interstitial-type O defect near the boundary of non-crystalline HfO2 on non-crystalline In2O3, distance to interface 2 = 5.0 Å, in a-In2O3, local coordination 2 In + 1 O at q = +2, 3 In at q = -2 / HSE06 (remark: one site in one model) / M_tot (spin) for charge state -2: 0.00 Bohr magnetons / nearest-neighbour distance of the O atom (O–In), q = -2: 2.122 Å / atomic charge of O in the intrinsic atomic orbital basis, charge state -2: -0.83 e
clean (010) face of beta-Ga2O3, etch step HCl(g) → Cl (on 2 Ga) + H (on 1 O) (HCl splitting its H-Cl bond, starting over Ga and O), A_cell = 1.37 nm² / rev-vdW-DF2//r2SCAN+rVV10 (remark: not checked against measurements; the surface is metastable, as it has a lower form) / ΔE (separated reactants → product): -2.23 eV / energy of the same dissociation relative to the separated reactants, product in its lowest-energy structure found even if bonded otherwise than in the equation: -2.46 eV
Si(100)-(2×1):F with F–Si–Si–F dimers, C atom (in C4F5; bonded to 2 C, and to Si of the surface) of reacted hexafluorobutadiene (split into C4F5 (on Si) and F (on Si)), θ = 0.85 nm⁻² / r2SCAN ΔSCF on r2SCAN+rVV10 geometries (remark: its lab check passed, but had no case like this; other products may be lower) / C 1s BE (vs. E_vac of the adsorbate-free surface, one-point calibration to experiment): 290.77 eV
single W adatom on Cu(111) with Ti in a quarter of its top layer / RPBE (remark: not checked against measurements; the adatom is metastable, as it's lower once it enters or rearranges the surface; the added element's arrangement is assumed) / activation energy for adatom hopping along the easiest direction: 0.205 eV